{"compound": "SrPt6B4", "space_group": "P-3m1", "method": "DFT (r2SCAN)", "relative area of the {0001} form in the equilibrium morphology [%]": 5.1}
{"compound": "Y4InTe3", "space_group": "Cmmm, #65", "method": "DFT (r2SCAN)", "cell volume per atom [Å^3/atom]": 30}
{"compound": "thortveitite (Sc2Si2O7)", "space_group": "C2/m", "method": "hybrid DFT (HSE06)", "ΔH_f [eV per atom]": -3.3}
{"compound": "K2PbO3", "space_group": "P63/mcm", "system": "(11-20) surface", "method": "DFT (r2SCAN)", "remark": "with the H2O and NH3 split", "adsorption energy difference (H2O minus NH3) at a metal or metalloid cation site [eV]": -0.59}
{"compound": "(02-21) CuIr2O6 surface", "space_group": "P321, #150", "method": "DFT (r2SCAN)", "γ_surf [J/m2]": 1.6}
{"compound": "Bi11In20AsSe48", "space_group": "F222, #22", "method": "HSEsol", "ΔH_f [eV per atom]": -0.4}
{"compound": "Sr23Hf4TiO32", "space_group": "Cmmm, #65", "method": "r²SCAN0", "volumetric mass density [g cm⁻³]": 5.39, "E_hull (compound itself excluded from the hull) [meV atom⁻¹]": 50}
{"compound": "Ag2HgSnTe2S2", "space_group": "C2", "method": "hybrid DFT (HSE06)", "calculated band-gap energy [eV]": 0.8}
{"compound": "CsCuS4", "space_group": "P2_12_12_1, #19", "method": "hybrid DFT (HSE06)", "calculated band-gap energy [eV]": 2.9}
{"compound": "(101) CuMg2GaS4 surface", "space_group": "I-42m, #121", "method": "DFT (r2SCAN)", "γ_surf [J/m2]": 0.7}
{"compound": "ScPtGe", "space_group": "Pnma", "system": "(101) surface", "method": "DFT (r2SCAN)", "E_vac − E_F [eV]": 3.7}
{"compound": "InAl16Sb15O48", "space_group": "R3, #146", "method": "optB86b-vdW", "volumetric mass density [g cm⁻³]": 4.64, "E_hull (compound itself excluded from the hull) [meV atom⁻¹]": 36}
{"compound": "ferroelectric LiTaO3", "space_group": "R3c, #161", "system": "ion: H, by: interstitial, directions: 3", "method": "a learned potential (on structures that it relaxed and DFT didn't)", "3D migration barrier of interstitial H (machine-learning potential) [eV]": 0.996}
{"compound": "BaCaBi3", "space_group": "Pnna, #52", "method": "r²SCAN+rVV10", "ΔH_f [eV per atom]": -0.9}
{"compound": "InNb3O9", "space_group": "P21", "system": "(001) surface", "method": "DFT (r2SCAN)", "γ_surf [J/m2]": 1.0}
{"compound": "(110) Mn2Pt5Ge surface", "space_group": "Pbam, #55", "method": "DFT (r2SCAN)", "E_vac − E_F [eV]": 4.8}